Within transition-state theory on HSE06-D3(BJ)//r2SCAN+rVV10, the reaction [C6H7N]* + HfCl4 → [C6H7N]·HfCl4* at a full inhibitor layer of aniline (bound by aniline → C6H6N* + H*; 1.7 per nm²) on bare amorphous HfO2 (1.19 nm² cell, gas at 10 Pa) (remark: not checked against measurements; an unconfirmed saddle; one patch of a glass that a learned potential made; the product can fall back, so it assumes a further step that takes 1 s; with estimated vibrations) is found to have a log10(net TOF / s⁻¹) at 150 °C, without competing reactions of -9.6, a log10(net TOF / s⁻¹) at 250 °C, without competing reactions of -7.8 and a log10(net TOF / s⁻¹) at 350 °C, without competing reactions of -6.5.
The reaction Mo(NMe2)4 → C8H23MoN4* + H* (by C-H scission; Mo(NMe2)4 = tetrakis(dimethylamido)molybdenum) at a full inhibitor layer of butanethiol (bound by BuSH → C4H9S* + ½ H2; 6.1 per nm²) on bare W(110) surface (1.48 nm² cell, gas at 10 Pa) was studied in transition-state theory on rev-vdW-DF2//r2SCAN+rVV10 (remark: not checked against measurements; from a constrained structure, not a true saddle; the final products' energy is unknown; with estimated vibrations), where its log10(net TOF / s⁻¹) at 150 °C, without competing reactions equals -94.2, its log10(net TOF / s⁻¹) at 250 °C, without competing reactions equals -77.4 and its log10(net TOF / s⁻¹) at 350 °C, without competing reactions equals -65.9.